We ran r²SCAN on Cu2GaSe3 [Cc] and found that its average atomic basin volume of copper from Bader analysis is 14.7 Å3, its average atomic basin volume of gallium from Bader analysis is 14.8 Å3 and its average atomic basin volume of selenium from Bader analysis is 27.8 Å3.

When La3Ag4Sn2Ge2 [Immm] is calculated with r²SCAN, the average atomic basin volume of lanthanum from Bader analysis is 23.4 Å3, the average atomic basin volume of silver from Bader analysis is 21.7 Å3, the average atomic basin volume of tin from Bader analysis is 26.0 Å3 and the average atomic basin volume of germanium from Bader analysis is 25.8 Å3.

We ran r²SCAN on monoclinic SrYAuS3 [P2_1/m] and found that its average atomic basin volume of strontium from Bader analysis is 18.9 Å3, its average atomic basin volume of yttrium from Bader analysis is 14.2 Å3, its average atomic basin volume of gold from Bader analysis is 21.3 Å3 and its average atomic basin volume of sulfur from Bader analysis is 29.0 Å3.

When MgHgSe2 [P3m1] is calculated with r2SCAN+rVV10, the average atomic basin volume of magnesium from Bader analysis is 6.4 Å3, the average atomic basin volume of mercury from Bader analysis is 26.1 Å3 and the average atomic basin volume of selenium from Bader analysis is 32.9 Å3.

When monoclinic MnH2Cl6 [C2/c] is calculated with r2SCAN+U+rVV10, the average atomic basin volume of manganese from Bader analysis is 8.4 Å3, the average atomic basin volume of hydrogen from Bader analysis is 3.9 Å3 and the average atomic basin volume of chlorine from Bader analysis is 29.2 Å3.

When Ca2CoPt4Ge3 [P-4m2] is calculated with r²SCAN, the average atomic basin volume of calcium from Bader analysis is 13.2 Å3, the average atomic basin volume of cobalt from Bader analysis is 13.0 Å3, the average atomic basin volume of platinum from Bader analysis is 23.7 Å3 and the average atomic basin volume of germanium from Bader analysis is 16.0 Å3.

When rhombohedral Pd2Bi3 [R-3c] is calculated with r2SCAN+rVV10, the average atomic basin volume of palladium from Bader analysis is 20.1 Å3 and the average atomic basin volume of bismuth from Bader analysis is 28.4 Å3.

We ran r²SCAN on tetragonal HfMnRh2 [P4/mmm] and found that its average atomic basin volume of hafnium from Bader analysis is 12.4 Å3, its average atomic basin volume of manganese from Bader analysis is 11.5 Å3 and its average atomic basin volume of rhodium from Bader analysis is 19.2 Å3.

When Zr6FeCo5 [Cmmm] is calculated with r²SCAN, the average atomic basin volume of zirconium from Bader analysis is 14.4 Å3, the average atomic basin volume of iron from Bader analysis is 18.6 Å3 and the average atomic basin volume of cobalt from Bader analysis is 18.5 Å3.

When monoclinic Cr2Co5Ni4 [C2/m] is calculated with r²SCAN, the average atomic basin volume of chromium from Bader analysis is 10.1 Å3, the average atomic basin volume of cobalt from Bader analysis is 11.3 Å3 and the average atomic basin volume of nickel from Bader analysis is 11.4 Å3.

When monoclinic CaBeOsO5 [C2/c] is calculated with r²SCAN, the average atomic basin volume of calcium from Bader analysis is 11.8 Å3, the average atomic basin volume of beryllium from Bader analysis is 1.4 Å3, the average atomic basin volume of osmium from Bader analysis is 9.8 Å3 and the average atomic basin volume of oxygen from Bader analysis is 13.2 Å3.

We ran r²SCAN on orthorhombic Co5Ir [Amm2] and found that its average atomic basin volume of cobalt from Bader analysis is 10.5 Å3 and its average atomic basin volume of iridium from Bader analysis is 15.9 Å3.

When hexagonal Ca(SH)I [P6_3mc] is calculated with r2SCAN+rVV10, the average atomic basin volume of calcium from Bader analysis is 14.4 Å3, the average atomic basin volume of hydrogen from Bader analysis is 6.5 Å3, the average atomic basin volume of sulfur from Bader analysis is 34.8 Å3 and the average atomic basin volume of iodine from Bader analysis is 51.1 Å3.

When orthorhombic La2Y3Mg2 [Cmmm] is calculated with r²SCAN, the average atomic basin volume of lanthanum from Bader analysis is 35.5 Å3, the average atomic basin volume of yttrium from Bader analysis is 28.8 Å3 and the average atomic basin volume of magnesium from Bader analysis is 30.5 Å3.

We ran r²SCAN on Y6PdAl [I4/mmm] and found that its average atomic basin volume of yttrium from Bader analysis is 26.5 Å3, its average atomic basin volume of palladium from Bader analysis is 32.5 Å3 and its average atomic basin volume of aluminum from Bader analysis is 32.9 Å3.

When Sr2Pd2Al [Fdd2] is calculated with r²SCAN, the average atomic basin volume of strontium from Bader analysis is 20.6 Å3, the average atomic basin volume of palladium from Bader analysis is 31.6 Å3 and the average atomic basin volume of aluminum from Bader analysis is 18.8 Å3.

When rhombohedral barium bismuthate is calculated with r²SCAN, the average atomic basin volume of barium from Bader analysis is 24.0 Å3, the average atomic basin volume of bismuth from Bader analysis is 14.5 Å3 and the average atomic basin volume of oxygen from Bader analysis is 14.8 Å3.

When trigonal AgMoTeO6 [P-31c] is calculated with r²SCAN, the average atomic basin volume of silver from Bader analysis is 18.9 Å3, the average atomic basin volume of molybdenum from Bader analysis is 9.6 Å3, the average atomic basin volume of tellurium from Bader analysis is 9.2 Å3 and the average atomic basin volume of oxygen from Bader analysis is 13.9 Å3.

We ran r²SCAN on tetragonal Ca5Zn [P4/mmm] and found that its average atomic basin volume of calcium from Bader analysis is 34.3 Å3 and its average atomic basin volume of zinc from Bader analysis is 47.8 Å3.

We ran r2SCAN+rVV10 on trigonal KZnScCl6 [P-31c] and found that its average atomic basin volume of potassium from Bader analysis is 21.6 Å3, its average atomic basin volume of zinc from Bader analysis is 10.3 Å3, its average atomic basin volume of scandium from Bader analysis is 9.6 Å3 and its average atomic basin volume of chlorine from Bader analysis is 32.2 Å3.

When tetragonal SrMnGe [P4/nmm] is calculated with r2SCAN+rVV10, the average atomic basin volume of strontium from Bader analysis is 21.1 Å3, the average atomic basin volume of manganese from Bader analysis is 15.7 Å3 and the average atomic basin volume of germanium from Bader analysis is 34.4 Å3.

We ran r2SCAN+rVV10 on RbLiThCl6 [P-31c] and found that its average atomic basin volume of rubidium from Bader analysis is 28.9 Å3, its average atomic basin volume of lithium from Bader analysis is 3.7 Å3, its average atomic basin volume of thorium from Bader analysis is 20.2 Å3 and its average atomic basin volume of chlorine from Bader analysis is 35.8 Å3.

When tetragonal Sm5Ga3 [P4/ncc] is calculated with r²SCAN, the average atomic basin volume of samarium from Bader analysis is 24.3 Å3 and the average atomic basin volume of gallium from Bader analysis is 32.0 Å3.

We ran r²SCAN on Eu3Cu8Sn4 [P63mc] and found that its average atomic basin volume of europium from Bader analysis is 20.4 Å3, its average atomic basin volume of copper from Bader analysis is 15.0 Å3 and its average atomic basin volume of tin from Bader analysis is 25.5 Å3.